Formula; Theory; Remark; dTS(C-N), breaking bond [Å]; Absolute value of the transition-state imaginary frequency, frozen slab [cm⁻¹]; net atomic Bader charges summed over the adsorbate in the transition state [e]; ZPE correction to the forward barrier [eV]
surface reaction CHNH_ads → CH_ads + NH_ads on CoSi2(111), Si termination; rev-vdW-DF2; -; 2.27; 234; -1.86; -0.11
reaction CN* → C* + N* on Si-terminated tetragonal MoSi2(112); rev-vdW-DF2; "the surface itself rearranges; a much lower path may exist"; 2.05; 338; -3.11; -0.05